Simulation summary

| compound | space group | system | method | remark | result |
|---|---|---|---|---|---|
| Ni | Fm-3m, cubic | O interstitial, FM, at 1 bar O2, compound formation neglected | PBEsol on rescaled RPBE geometries | the same calculation in RPBE missed its lab check on heats of solution | log10 of the solubility in O atoms per host atom (100 °C) -11.2; log10 of the solubility in O atoms per host atom (400 °C) -8.3; log10 of the solubility in O atoms per host atom (800 °C) -6.8 |
| pristine (001) facet of C54-type TiSi2 | - | surface Ti atom (bonded to 8 Si, and to Cl of the adsorbate; 0.1 Å above the adsorbate-free surface's top heavy atom) beside reacted ClF3 (split into Cl (on Ti) and 3 × F (on Ti)), adsorption density 0.64 nm⁻² | r2SCAN ΔSCF on r2SCAN+rVV10 geometries | its lab check passed, but had no case like this; the thin slab distorts; the surface is metastable, as it has a lower form; its calibration, in a metal, may not carry over; other products may be lower | core-level Ti 2p3/2 binding energy (from the Fermi level, calibrated to one measured line) 454.32 eV |
| Mo | Im-3m, cubic | Zr substituting for Mo at a ⟨100⟩ edge dislocation, Burgers vector b = ⟨100⟩, ξ = ⟨011⟩, glide on (011), linear defect density of 1 per 8.9 Å | RPBE on PBEsol geometries | the same calculation in r2SCAN missed its lab check in other metals | binding energy to the dislocation (positive if they attract) 1.13 eV |
| isolated system of one neutral arsenic atom and one neutral selenium atom | - | lowest potential curve found, separated-atom asymptote set to zero | scalar-relativistic PBE0 | not checked against measurements | interaction energy (1.2 Å apart) 51.41 eV; interaction energy (1.3 Å apart) 32.29 eV; interaction energy (1.4 Å apart) 19.38 eV; interaction energy (1.5 Å apart) 10.70 eV; interaction energy (1.6 Å apart) 4.953 eV; interaction energy (1.8 Å apart) -1.081 eV |
| Al at the Cu Σ3 (112)[1-10] symmetric tilt GB (fcc) | - | solute in place of a boundary-plane Cu atom, 1 per 0.63 nm² | r²SCAN | this method missed its lab check | segregation energy from a substitutional site in bulk Cu (negative if bound) 0.03 eV |
| a-InGaZnO (In:Ga:Zn = 1:2:1) | - | Ga atom (with a share of the trapped electrons; neighbours O at 1.84, 1.91 and 1.97 Å; nearest metal In at 2.55 Å; 2.6 Å from the defect) at an O vacancy holding one H (charge -1; as H on metal; the missing O was bonded to 1 In, 1 Ga and 1 Zn; nearest metals In at 2.0 Å, Zn at 2.1 Å, Ga at 2.6 Å, Ga at 3.2 Å and Zn at 3.5 Å) | LAK ΔSCF on r2SCAN geometries | not checked against measurements; a learned potential made the glass; metals trap two of the electrons, and in HSE06 such forms are almost never as stable as charge +1; includes a lasting rearrangement of the glass; without the cell's charged background, about 0.2 eV higher per unit of positive charge | core-level Ga 2p binding-energy shift (relative to its element's mean in the defect-free film) -0.51 eV |
| α-cristobalite SiO2(101) with a surface Si-H density of 4.9 nm⁻² | - | reaction Si-H* + Ru(tmm)(CO)3 → Si-Ru(CO)3(tmm·H)* (Ru(tmm)(CO)3 = tricarbonyl(trimethylenemethane)ruthenium), slab cell with a surface area of 1.63 nm² | rev-vdW-DF2//r2SCAN+rVV10 | not checked against measurements | reaction energy (from the separated reactants to the adsorbed products) -0.31 eV |
| gas-phase dissociation AlH(tBu)⁺ → Al(tBu) + H⁺ | - | - | ωB97M-V//ωB97X-D3(BJ) | not checked against measurements | dissociation energy at 0 K 9.07 eV |
| VN | P-6m2, hexagonal | Ru diffusion via vacancies, substitutional on the N site, paired with V_N | PBEsol on r2SCAN geometries | not checked against measurements; the host rearranges differently round the pair and the lone vacancy | solute-vacancy binding energy (positive if they attract) 1.52 eV |
| MgF2(110) | - | reaction Mg* + F* + CH4(g) → Mg(CH3)* + HF(g) at a top Mg atom (originally bonded to 5 F), 1.58 nm² cell | rev-vdW-DF2//r2SCAN+rVV10 | not checked against measurements; a state may be metastable | reaction energy of the ligand's uptake 3.47 eV |
| orthorhombic Hf0.5Zr0.5O2(100) film on an amorphous SiO2 substrate | - | O atom (bonded to 2 Si at 1.62 to 1.63 Å with an angle of 143°; 5.2 Å from the defect's centre; 4.5 Å into the amorphous SiO2 from the interface) at an O vacancy (charge 0; 4.6 Å into the amorphous SiO2 from the interface) in a stack | r2SCAN ΔSCF on HSE06 geometries | atoms' shifts narrowly missed their lab check; one small model of the interface; the alloy is an ordered stand-in | core-level O 1s binding-energy shift (relative to the same atom without the defect) -0.03 eV |
| a free-standing (001) film of 6 cation layers cut from polar orthorhombic (Pca21) ZrO2 | - | polar axis c, 1×2 cell, with 2 × (OH⁻ added on the positive face and H⁺ added on the negative face), doped with 2 Al for Zr and 1 O vacancy per 53 Å² cell, dopants in the outermost cation layer at the polarization's positive face | r2SCAN+rVV10 | not checked against measurements; includes a lasting rearrangement of the host | mean effective coordination number of Al 4.0; mean bond length of Al 1.776 Å; mean Bader charge of Al 2.48 e; shortest distance from Al to Al 3.49 Å; shortest distance from Al to O vacancy 2.27 Å; mean change in the bond vectors far from the dopants 0.03 Å |
| hydroxylated m-ZrO2(-111) at a bridging OH coverage of 4.5 nm⁻² | - | N atom (in C6H18N3Zr; bonded to 2 C and Zr, and to Zr of the surface; one of 2 alike) of the adsorbed product of the step O-H* + Zr(NMe2)4 → O-Zr(NMe2)3* + HNMe2, adsorption density 0.75 nm⁻² | HSE06 ΔSCF on r2SCAN+rVV10 geometries | not checked against measurements; the product may have lower forms | core-level N 1s binding-energy shift (relative to N bonded to 2 C and Zr in gaseous Zr(NMe2)4) -0.18 eV |
| the gas-phase dissociative electron attachment e⁻ + IrO2I → IrOI + O⁻ | - | - | r2SCAN-D4//ωB97X-D3(BJ) | not checked against measurements; includes a large, rough spin-orbit shift; a ground state's spin is unsure | thermochemical threshold energy at 0 K 4.05 eV |
| a shorted capacitor of polar (Pca21) Hf0.5Zr0.5O2 (001) between W(110) electrodes | - | 8 cation planes thick, ordered alloy, bcc W strained to fit the film, abrupt single-domain model, polarization counted from cubic fluorite, with Al in place of all the outermost cations and 1/2 O removed for each outermost cation at its top interface, polarized away from the top interface, at the interface that the polarization points toward | r2SCAN+rVV10 | not checked against measurements | areal density of contacts from the film's Hf to the electrode's W 13.9 per nm²; shortest length of contacts from the film's Hf to the electrode's W 2.88 Å; mean length of contacts from the film's Hf to the electrode's W 3.26 Å |
| clean germanium (001) surface with a 2×1 reconstruction | - | reaction SiH4(g) → SiH3* + H* (dissociative adsorption) at the two atoms of one dimer (bare Ge and bare Ge), lateral cell area of 2.56 nm² | transition-state theory on r2SCAN+rVV10 | this method missed its lab check on barriers | log10 of the rate of crossing the barrier in s⁻¹ (from the gas at 1 Torr, per free site, 300 °C) 1.2; log10 of the rate of crossing the barrier in s⁻¹ (from the gas at 1 Torr, per free site, 400 °C) 1.5; log10 of the rate of crossing the barrier in s⁻¹ (from the gas at 1 Torr, per free site, 500 °C) 1.7; log10 of the rate constant of crossing the barrier in s⁻¹ (from the adsorbed state, 300 °C) 7.6; log10 of the rate constant of crossing the barrier in s⁻¹ (from the adsorbed state, 400 °C) 8.2; log10 of the rate constant of crossing the barrier in s⁻¹ (from the adsorbed state, 500 °C) 8.8 |